Pt2Pd2Ni5 (C2/m) / MACE-MPA-0 (machine-learned potential) / formation energy: 0.0 eV/atom
CuPt-ordered InAs0.5Sb0.5 / SevenNet-0 (machine-learned potential) / formation energy: -0.2 eV/atom
K2CrSi3O9 (P1) / PBE+U / formation energy: -2.8 eV/atom
Ga3SbSe2Te4 (Pm) / rSCAN (remark: doubtful: it includes the strain energy of another functional's geometry) / formation energy: -0.3 eV/atom
ScTi2MnO6 (R3) / r²SCAN / formation energy: -3.2 eV/atom
InTaO4 (Cmc21) / r2SCAN+rVV10 (remark: doubtful: it includes the strain energy of another functional's geometry) / formation energy: -2.6 eV/atom
FeRu5Sn6 (C2/m) / AM05 (remark: doubtful: it includes the strain energy of another functional's geometry) / formation energy: 0.0 eV/atom
MoRuGe (P-6m2) / HSE / formation energy: -0.2 eV/atom
U2Zr (P6/mmm) / rMS-RPBEl / formation energy: 0.2 eV/atom
ScPt5In2 (I4/mmm) / PET-OMAD-S (machine-learned potential) / formation energy: -0.7 eV/atom
In2SnGeGa2Te6 (Amm2) / r²SCAN / formation energy: -0.2 eV/atom
AlSc2CSn (P4/mmm) / LAK / formation energy: -0.5 eV/atom
Zn3SiS2F6 (P-3m1) / MS0 (remark: doubtful: it includes the strain energy of another functional's geometry) / formation energy: -1.9 eV/atom
ZrScTi2Ni8Al4 (I4/mmm) / mBEEF (remark: doubtful: it includes the strain energy of another functional's geometry) / formation energy: -0.7 eV/atom
stillwellite-type SrBPO5 / MACE-MPA-0 (machine-learned potential) / formation energy: -2.9 eV/atom
GdPdGa (P-62m) / MACE-MPA-0 (machine-learned potential) / formation energy: -0.9 eV/atom